First-principles data

When Cs₂TiGe₃O₉ [#176] is calculated with HSE06, the calculated minimum direct band gap is 5.00 eV and the calculated band gap with SOC is 4.93 eV. We ran r2SCAN+U on Zn₂MnWO₆ [#146] and found that its ab-plane effective electron mass is 1.3 m_0. We ran r2SCAN+rVV10 on C₁₄H₂₈N₂O₄ [#2] and found that its elastic stiffness constant C45 is 0.7 GPa, its elastic stiffness constant C46 is -1.5 GPa and its elastic stiffness constant C56 is 3.1 GPa. When CuTa₄Se₈ [#194] is calculated with r2SCAN, the C_abs/V of a small sphere in water (400–700 nm) is 5.6 μm²/μm³ and the C_abs/V of a small sphere in water (700–1350 nm) is 7.0 μm²/μm³.